Computed values

| Crystal | Space group | System | Method | Remark | Result |
|---|---|---|---|---|---|
| an O vacancy in amorphous In-Ga-Zn oxide (In:Ga:Zn = 1:4:1) | - | 174-atom sample no. 1 | HSE06 + transition-state theory with r²SCAN prefactors | a learned potential made the glass; not checked against measurements; corrected for the glass's own relaxation; a lower path may be missing | log10 of the defect's diffusivity in cm²/s (charge +2, at 100 °C) -33.2; log10 of the defect's diffusivity in cm²/s (charge +2, at 200 °C) -26.8; log10 of the defect's diffusivity in cm²/s (charge +2, at 300 °C) -22.6; log10 of the defect's diffusivity in cm²/s (charge +2, at 400 °C) -19.7 |
| amorphous indium gallium zinc oxide with an atomic ratio of In:Ga:Zn = 4:1:1 | - | In atom (with a share of the trapped electrons; neighbours O at 2.10, 2.11, 2.11, 2.15 and 2.53 Å; nearest metal In at 2.88 Å; 6.21 Å from the defect) at interstitial H (charge -1; as a hydroxyl; nearest metals Zn at 2.2 Å, In at 2.4 Å, In at 2.6 Å, Ga at 2.7 Å and Zn at 3.2 Å) | r²SCAN ΔSCF | not checked against measurements; a learned potential made the glass; the structure isn't a minimum in HSE06; metals trap two of the electrons, and in HSE06 such forms are almost never as stable as charge +1; includes a lasting rearrangement of the glass; without the cell's charged background, about 0.2 eV higher per unit of positive charge | core-level In 3d binding-energy shift (relative to its element's mean in the defect-free film) -0.35 eV |
| the reaction CH3CH2CH3* → CH3CH2CH2* + H* on Mo(321) | - | - | rev-vdW-DF2 | this method missed its lab check | activation barrier from the adsorbed reactant 0.51 eV; energy of the transition state relative to the gas-phase reactant -0.02 eV |
| amorphous In-Zn mixed oxide with a molar In-to-Zn ratio of 1:3 | - | O atom (bonded to 1 In and 3 Zn; 2.55 Å from the defect) at an O vacancy holding one H (charge -1; as H on metal; the missing O was bonded to 1 In and 3 Zn; nearest metals Zn at 1.5 Å, Zn at 2.0 Å, Zn at 2.1 Å, In at 2.1 Å and In at 3.5 Å) | HSE06 on r²SCAN geometries | such values missed their lab check; a learned potential made the glass; it may ionize in a larger cell; metals trap two of the electrons, and in HSE06 such forms are almost never as stable as charge +1 | quadrupole coupling C_Q of ¹⁷O 3.19 MHz |
| amorphous In-Ga oxide (In:Ga = 1:5) | - | Ga atom (neighbours O at 1.89, 1.92, 2.04 and 2.05 Å; H at 1.62 Å; nearest metal Ga at 3.09 Å; 1.62 Å from the defect) at an O vacancy holding one H (charge +1; as H on metal; the missing O was bonded to 1 In and 2 Ga; nearest metals Ga at 1.8 Å, In at 2.2 Å, Ga at 2.3 Å, Ga at 3.4 Å and Ga at 3.7 Å) | r²SCAN | such values missed their lab check; a learned potential made the glass | quadrupole coupling C_Q of ⁷¹Ga 16.9 MHz; field-gradient asymmetry η 0.75 |
| gaseous HfF3(NH2) | - | name: amidotrifluorohafnium | ωB97M-V//ωB97X-D3(BJ) | - | N 2p share of the orbital emptied by vertical ionization 87 %; Hf 5d share of the orbital emptied by vertical ionization 8 %; root-mean-square radius of the orbital emptied by vertical ionization 1.2 Å |
| Pd(100) surface | - | - | PBEsol | - | work function 5.24 eV |
| reaction InCl2(PH3)(g) → InCl2(g) + PH3(g) | - | - | r²SCAN-D4//ωB97X-D3(BJ) | not checked against measurements | bond dissociation energy at 0 K 0.48 eV |
| t-HfO2 (001) slab in vacuum (P42/nmc, 6 cation layers) | - | 3.6 × 3.6 × 5.2 Å cell setting, -1.5% equibiaxial strain, adsorbate-free | r²SCAN+rVV10 | not checked against measurements | surface energy (mean of both faces, relative to the equally strained crystal) 1.74 J/m2; energy relative to the bulk monoclinic (P21/c) phase without strain 605.5 meV per cation; energy of the equally strained crystal that it was cut from relative to the bulk monoclinic (P21/c) phase without strain 158.0 meV per cation; magnitude of the difference between its faces' vacuum levels 0.00 eV |
| interstitial H in amorphous Ga-Zn-O with an Ga/Zn atomic ratio of 1/5 | - | realization no. 7 of the 150-atom cell | HISS + transition-state theory with r²SCAN prefactors | a learned potential made the glass; the activation energy is too high, to judge by measurements | log10 of the defect's diffusivity in cm²/s (at 300 °C, Fermi level at the conduction band minimum, with trapping at charge -1) -14.3; log10 of the defect's diffusivity in cm²/s (at 400 °C, Fermi level at the conduction band minimum, with trapping at charge -1) -12.3 |
| gas-phase reaction Ir(allyl)(cod) + NH3 → Ir(NH2)(cod) + propene | - | cod: 1,5-cyclooctadiene | CCSD(T)//PBE0-D3(BJ) | not checked against measurements; the saddle lies below the separated products; the barrier from the reactants' complex may be much higher | activation enthalpy at 298 K (one step, from separated reactants) 60.3 kJ/mol |
| the reaction cyclo[C(C(CH3)2)CHCHC(CH3)(O)CHCH]* → cyclo[C(C(CH2)(CH3))CHCHC(CH3)(O)CHCH]* + H* on Ru(10-11) | - | - | RPBE//rev-vdW-DF2 | not checked against measurements | reaction energy (each species adsorbed separately) -0.39 eV |
| amorphous In-Ga oxide (In:Ga = 3:1) | - | In atom (bonded to 4 O and 2 H; to 5 O without the defect; 1.91 Å from the defect) at an O vacancy holding two H (charge 0; as two H on metals; the missing O was bonded to 3 In; nearest metals In at 1.9 Å, In at 2.1 Å, In at 2.1 Å, In at 3.7 Å and In at 3.7 Å) | r²SCAN | not checked against measurements; a learned potential made the glass; with the core hole its sign may differ | initial-state In 1s binding-energy shift (relative to its element's mean in the defect-free film) 0.32 eV; initial-state In 1s binding-energy shift (relative to the same atom without the defect) 0.64 eV |
| dissociative electron capture by gaseous IrOCl2 to give IrCl2⁻ and atomic oxygen | - | - | CCSD(T)//ωB97X-D3(BJ) | not checked against measurements; some of this molecule's thresholds have a large triples correction | thermochemical threshold energy at 0 K 1.23 eV |
| Si-terminated IrSi(011) bearing a CO adlayer (axes b < a < c) | - | cell cross-section 1.57 nm^2 | r²SCAN+rVV10//rev-vdW-DF2 | not checked against measurements; the surface itself rearranges; at best metastable in rev-vdW-DF2; a forced packing, past saturation | mean adsorption energy per adsorbate (negative if bound) (15.3 per nm²) -0.48 eV |
| HfSiO4 | I41/amd | Al on Si's site, charge +1, spin 1, about C2 symmetry, nucleus: O with 1 Al at 1.79 Å and 2 Hf at 2.19 to 2.36 Å, with the most spin, mean of 2 alike | HSE06 | a lower, rearranged state exists | principal ¹⁷O hyperfine value (smallest in size) 36.9 MHz; principal ¹⁷O hyperfine value (middle in size) 39.2 MHz; principal ¹⁷O hyperfine value (largest in size) -147 MHz; core-polarization part of the isotropic ¹⁷O hyperfine coupling 52.7 MHz |
| elementary step W(CH3)F5* + H* → WF5* + CH4* on W(110) | - | - | harmonic transition-state theory on RPBE//rev-vdW-DF2 | only an estimate, as no saddle converged | log10 of the forward rate constant in s⁻¹ (200 °C, per site at unit coverages) 13.0; log10 of the forward rate constant in s⁻¹ (300 °C, per site at unit coverages) 13.1; log10 of the forward rate constant in s⁻¹ (400 °C, per site at unit coverages) 13.1; log10 of the backward rate constant in s⁻¹ (300 °C, per site at unit coverages) -0.2 |
| acetylacetonate adlayer on the Ni/Si-terminated NiSi(111) slab | - | 1.16 nm² cell, acac: acetylacetonate | RPBE//rev-vdW-DF2 | not checked against measurements; the surface itself rearranges; a forced packing, past saturation | mean formation energy per adsorbate (5.2 per nm², against CH4(g), H2O(g) and H2(g)) 7.95 eV |
| the gas-phase reaction Zn(OSiMe3)2 → Zn(OSiMe3) + OSiMe3 | - | - | a collision-limit estimate on ωB97M-V//PBE0-D3(BJ) | not checked against measurements | log10 of an upper bound on the high-pressure rate constant in s⁻¹ (200 °C) -28.0; log10 of an upper bound on the high-pressure rate constant in s⁻¹ (300 °C) -19.7; log10 of an upper bound on the high-pressure rate constant in s⁻¹ (400 °C) -13.9 |
| monoclinic HfO2(010) between TiN(001) electrodes with 3.7 more O per nm² | - | Ti atom (bonded to 1 O at 1.96 Å and 5 N at 2.07 to 2.16 Å; 2.0 Å from the defect's centre; in the electrode's outer plane) at an O vacancy (2.0 Å into the monoclinic HfO2(010) from the electrode's outer plane) in a stack | r²SCAN | one small model of the interface; includes a wider rearrangement of the stack; atoms move off their sites; the defect has rebonded away from its first site | Bader charge of Ti (ground state) 1.99 e |
| MgAg2In | Fm-3m, no. 225 | cell and coordinates from the r²SCAN meta-GGA | PBEsol | the lattice has imaginary phonons at 295 K in one or more functionals | product ρλ of resistivity and mean free path (constant mean free path) 12.0 ×10⁻¹⁶ Ω m² |
| amorphous indium gallium zinc oxide with an atomic ratio of In:Ga:Zn = 1:3:6 | - | O atom (neighbours Ga at 1.88 Å (which has 5 O), Zn at 2.00 Å (4 O), In at 2.11 Å (5 O); 2.81 Å from the defect) at interstitial H (charge -1; as H on metal; nearest metals Zn at 1.7 Å, In at 1.9 Å, Zn at 2.8 Å, Zn at 2.9 Å and Zn at 3.2 Å) | HSE06 ΔSCF on r²SCAN geometries | not checked against measurements; a learned potential made the glass; usually not the lowest form at this charge; without the cell's charged background, about 0.2 eV higher per unit of positive charge | core-level O 1s binding-energy shift (relative to its element's mean in the defect-free film) -0.71 eV |
| adsorbate-free Si(001)-(2×1) strained biaxially by +3.0% in the surface plane | - | reaction Si2H6(g) → Si2H5* + H* (dissociative adsorption) at the two atoms of one dimer (bare Si and bare Si), periodic surface cell, 2.51 nm² | r²SCAN+rVV10 | this method missed its lab check on barriers | activation barrier (from the adsorbed state) 0.13 eV; transition-state energy (relative to the separated reactants) -0.49 eV; reverse barrier 2.09 eV; overall barrier (largest rise from any state to a later one) 0.13 eV |
| surface reaction Ti(CH3)Cl3* + AlH2* → Ti(CH3)Cl2* + AlH2Cl* on the Al-terminated γ-TiAl(110) surface | - | - | optB88-vdW//rev-vdW-DF2 | this method puts whole depositions too far uphill; a bond is so stretched that an adsorbate may be little more than its pieces | reaction energy (each species adsorbed separately) 0.03 eV |
| gaseous Zr(GeH3)Cl3 | - | name: trichloro(germyl)zirconium | binary-encounter-Bethe (BEB) theory on Hartree-Fock orbitals with an ωB97M-V threshold | not checked against measurements; Hartree-Fock's electronic state may differ from DFT's | total electron-impact ionization cross section at 10 eV 0.0844 Å²; total electron-impact ionization cross section at 12 eV 0.486 Å²; total electron-impact ionization cross section at 15 eV 2.21 Å²; total electron-impact ionization cross section at 20 eV 6.72 Å²; total electron-impact ionization cross section at 30 eV 12.4 Å²; total electron-impact ionization cross section at 50 eV 16.5 Å² |
| hydroxylated α-Al2O3(0001), with 15.3 bridging OH per nm² | - | band of the symmetric Si-Cl stretch of Cl bonded to Si (mixed with the motion of the slab's own bonds; skeletal bend at Si bonded to three Cl and O; one mode per cell) at the reacting site after the step O-H* + SiCl4 → O-SiCl3* + HCl, 1.4 nm² cell | r²SCAN+rVV10 | such values missed their lab check in r2SCAN+rVV10; the product may have lower forms; less sure, as it couples to atoms that were held | harmonic wavenumber 440 cm-1; harmonic wavenumber with D in place of H 445 cm-1 |
| InGaZnO4 (amorphous, quench rate = 3 K/ps) | - | Ga atom (bonded to 4 O at 1.83 to 1.86 Å), quenched, defect-free, sample ID 5 | HSE06 on r²SCAN geometries | such values missed their lab check; a learned potential made the glass; the sign means little, as η is near 1 | quadrupole coupling C_Q of ⁷¹Ga -10.8 MHz |
| rutile TiO2 with 2 Ga for Ti and 1 O vacancy in 8 formula units | - | lowest arrangement found, (110) film clamped to the lattice of IrO2, space group P1 | LDA | not checked against measurements; for one orientation of the dopants | strain energy relative to the stress-free cell 111.5 meV per formula unit; mean in-plane stress (positive if tensile) 7.1 GPa; strain imposed on the film's plane through the basal lattice constant (positive if tensile) -2.42 %; strain imposed on the film's plane through lattice constant c (positive if tensile) 6.58 % |
| gaseous GaF3(SMe2) | - | name: (dimethyl sulfide)trifluorogallium | binary-encounter-Bethe (BEB) theory on Hartree-Fock orbitals with an ωB97M-V threshold | not checked against measurements | total electron-impact ionization cross section at 100 eV 13.1 Å²; total electron-impact ionization cross section at 200 eV 11.4 Å²; total electron-impact ionization cross section at 500 eV 7.33 Å²; total electron-impact ionization cross section at 1000 eV 4.65 Å² |
| single Si atom adsorbed on the bare Ta-terminated θ-TaN(0001) surface | - | - | transition-state theory on RPBE with rev-vdW-DF2's prefactor | the same calculation in r2SCAN+rVV10 missed its lab check on barriers | rate per path of hopping in the easiest direction (25 °C) 1.4e+06 s⁻¹; rate per path of hopping in the easiest direction (100 °C) 2.9e+07 s⁻¹; rate per path of hopping in the easiest direction (250 °C) 9.2e+08 s⁻¹; rate per path of hopping in the easiest direction (400 °C) 6.2e+09 s⁻¹ |
| CF adsorbed on TiN(111) with a full monolayer of NH at the next N lattice sites | - | non-dissociative adsorption, θ = 1.08 nm⁻² | RPBE | an idealized termination; at best metastable, as a reacted form is lower in r2SCAN+rVV10; a bond of the surface opens | shortest bond from adsorbate C to surface Ti 2.15 Å |
| amorphous ZrO2 layer between Pt(111) electrodes | - | int. 1 | LAK | one small model of the interface; run without spin; the same calculation in HSE06 failed its lab check on electron barriers | hole barrier from the Fermi level to the oxide's VBM 1.70 eV |